According to r²SCAN+rVV10, a Cl atom (in BCl2; bonded to B; accepting an H bond from O; one of 2 alike) of the adsorbed product of the step O-H* + BCl3 → O-BCl2* + HCl on hydroxylated wurtzite ZnO(10-10), with 3.0 terminal OH, 3.0 bridging OH and 3.0 H2O per nm² (coverage 0.75 per nm²) (remark: the product may have lower forms) has a bond length Cl-B of 1.90 Å, a hydrogen-bond length from H to its acceptor (accepted from O) of 2.40 Å and a height above the adsorbate-free surface's top heavy atom of 0.9 Å.